Computed values

r²SCAN+rVV10 run on cubic Na₂Se(111)/rhombohedral Al₂O₃(0001) finished: work of separation = 1.82 J/m^2, shortest nearest-neighbor distance across the interface = 2.32 Å, interface dipole potential step ΔV = -2.54 eV
r²SCAN+rVV10 run on AlB2-type ThNi₂(0001)/fcc Cu(110) finished: work of separation = 4.11 J/m^2, shortest nearest-neighbor distance across the interface = 2.41 Å, contact potential difference (CPD) = 0.254 eV
r²SCAN+rVV10 run on perovskite YScO₃(001)/rhombohedral CaCN₂(11-20) finished: work of separation = 1.47 J/m^2, shortest nearest-neighbor distance across the interface = 2.15 Å, interface dipole potential step ΔV = 0.985 eV
r²SCAN+rVV10 run on cubic PbSe(111)/orthorhombic FeP₂(010) finished: work of separation = 0.474 J/m^2, shortest nearest-neighbor distance across the interface = 2.85 Å, interface dipole potential step ΔV = -1.24 eV
r²SCAN+rVV10 run on monoclinic Cu₂SiSe₃(010)/rhombohedral RbDyO₂(10-14) finished: work of separation = 0.887 J/m^2, shortest nearest-neighbor distance across the interface = 1.62 Å, interface dipole potential step ΔV = 2.62 eV
r²SCAN+rVV10 run on cubic LiBr(110)/tetragonal CuGaS₂(103), fit 4 finished: work of separation = 0.491 J/m^2, shortest nearest-neighbor distance across the interface = 2.37 Å, interface dipole potential step ΔV = -1.94 eV
r²SCAN+rVV10 run on orthorhombic Ca₂Si(100)/orthorhombic Ca₂Ge(100), fit 2 finished: work of separation = 1.71 J/m^2, shortest nearest-neighbor distance across the interface = 3.05 Å, interface dipole potential step ΔV = -0.0749 eV
r²SCAN+rVV10 run on tetragonal Sn(100)/α-Pt₂Si(112), fit 3 finished: work of separation = 1.82 J/m^2, shortest nearest-neighbor distance across the interface = 2.76 Å, contact potential difference (CPD) = -1.31 eV
r²SCAN+rVV10 run on Au(111)/Ta₂C(01−11) (anti-CdI2 type) finished: work of separation = 2.92 J/m^2, min(W_sep, 2γ_metal) = 2.45 J/m^2, angle of contact = 0 degrees, film–substrate separation = 2.20 Å
r²SCAN+rVV10 run on Pnma Cd2GeAs4(100) on P63mc ZnS(10-10) [4H polytype] finished: work of separation = 0.999 J/m^2, shortest nearest-neighbor distance across the interface = 2.44 Å, interface dipole potential step ΔV = -0.324 eV
r²SCAN+rVV10 run on fcc Al(110)/tetragonal CuGaTe₂(110) (remark: this method failed a lab check: work of separation) finished: work of separation = 0.904 J/m^2
r²SCAN+rVV10 run on Fm-3m Au(111) on R-3m NaHoS2(0001) (remark: this method failed a lab check: work of separation) finished: work of separation = 0.495 J/m^2
r²SCAN+rVV10 run on hcp Tl(0001)/trigonal Ti₂O(0001) finished: work of separation = 2.28 J/m^2, shortest nearest-neighbor distance across the interface = 2.84 Å, contact potential difference (CPD) = -0.964 eV
r²SCAN+rVV10 run on I4/mcm Pt3Ge(101) on P63/mmc Nb4AlC3(0001) finished: work of separation = 4.82 J/m^2, shortest nearest-neighbor distance across the interface = 2.75 Å, contact potential difference (CPD) = 0.847 eV
r²SCAN+rVV10 run on orthorhombic Rb₂Se₃(010)/tetragonal BaTiO₃(100) finished: work of separation = 0.801 J/m^2, shortest nearest-neighbor distance across the interface = 2.72 Å, interface dipole potential step ΔV = -1.93 eV
r²SCAN+rVV10 run on Pn-3m Cu2O(111) on P63mc AlN(10-10) finished: work of separation = 2.61 J/m^2, shortest nearest-neighbor distance across the interface = 1.79 Å, interface dipole potential step ΔV = 0.273 eV
r²SCAN+rVV10 run on P4mm PbTiO3(100) on I4/mmm KrF2(112), fit 2 finished: work of separation = 1.39 J/m^2, shortest nearest-neighbor distance across the interface = 2.01 Å, interface dipole potential step ΔV = -4.06 eV
r²SCAN+rVV10 run on L12 HfIr₃(100)/orthorhombic NiGe(001) finished: work of separation = 4.03 J/m^2, shortest nearest-neighbor distance across the interface = 2.37 Å, contact potential difference (CPD) = 0.573 eV
r²SCAN+rVV10 run on orthorhombic BaCl₂(100)/tetragonal SnO₂(100) finished: work of separation = 0.915 J/m^2, shortest nearest-neighbor distance across the interface = 2.53 Å, interface dipole potential step ΔV = -0.890 eV
r²SCAN+rVV10 run on P21/m ZrTe3(101) on Fm-3m Cu(100), fit 4 finished: work of separation = 1.41 J/m^2, shortest nearest-neighbor distance across the interface = 2.42 Å, contact potential difference (CPD) = 0.155 eV
r²SCAN+rVV10 run on rhombohedral KErS₂(10-14)/hexagonal MoSe₂(0001) finished: work of separation = 0.333 J/m^2, shortest nearest-neighbor distance across the interface = 3.44 Å, interface dipole potential step ΔV = -0.263 eV
r²SCAN+rVV10 run on orthorhombic RuB₂(100)/CsCl-type HoHg(110) finished: work of separation = 3.10 J/m^2, shortest nearest-neighbor distance across the interface = 2.39 Å, contact potential difference (CPD) = 1.35 eV
r²SCAN+rVV10 run on bcc Na(100)/kagome CoSn(10-10) finished: work of separation = 1.32 J/m^2, shortest nearest-neighbor distance across the interface = 2.76 Å, contact potential difference (CPD) = -1.73 eV
r²SCAN+rVV10 run on cubic NbRuSb(110)/cubic GaSb(110) finished: work of separation = 2.28 J/m^2, shortest nearest-neighbor distance across the interface = 2.63 Å, interface dipole potential step ΔV = 0.0914 eV
r²SCAN+rVV10 run on tetragonal SrHBr(001)/hexagonal MoTe₂(0001) finished: work of separation = 0.222 J/m^2, shortest nearest-neighbor distance across the interface = 3.76 Å, interface dipole potential step ΔV = -0.0937 eV
r²SCAN+rVV10 run on cubic AgBr(100)/rhombohedral Ba₃Nb₂O₈(01-12) finished: work of separation = 0.627 J/m^2, shortest nearest-neighbor distance across the interface = 2.18 Å, interface dipole potential step ΔV = 1.11 eV
r²SCAN+rVV10 run on Cd(0001) on CaF2(111) (fluorite structure) (remark: this method failed a lab check: a work of adhesion's change between two substrates) finished: work of separation = 0.340 J/m^2, min(W_sep, 2γ_metal) = 0.339 J/m^2, angle of contact = 105 degrees
r²SCAN+rVV10 run on F-43m AlAs(110) on Fm-3m CaSe(100) finished: work of separation = 0.346 J/m^2, shortest nearest-neighbor distance across the interface = 2.55 Å, interface dipole potential step ΔV = 1.12 eV
r²SCAN+rVV10 run on F-43m GaSb(110) on F-43m YNiSb(110) finished: work of separation = 1.85 J/m^2, shortest nearest-neighbor distance across the interface = 2.64 Å, interface dipole potential step ΔV = 0.614 eV
r²SCAN+rVV10 run on cubic antiperovskite Ca₃PN(110)/trigonal SiO₂(01-11) finished: work of separation = 2.14 J/m^2, shortest nearest-neighbor distance across the interface = 1.65 Å, interface dipole potential step ΔV = -2.39 eV
r²SCAN+rVV10 run on TiAl(101)/Sc₂O₃(110) (bixbyite type) (remark: this method failed a lab check: a work of adhesion's change between two substrates) finished: work of separation = 1.62 J/m^2, min(W_sep, 2γ_metal) = 1.62 J/m^2, angle of contact = 102 degrees
r²SCAN+rVV10 run on trigonal MgI₂(0001)/rhombohedral RbSmO₂(0001) finished: work of separation = 0.126 J/m^2, shortest nearest-neighbor distance across the interface = 3.75 Å, interface dipole potential step ΔV = 0.859 eV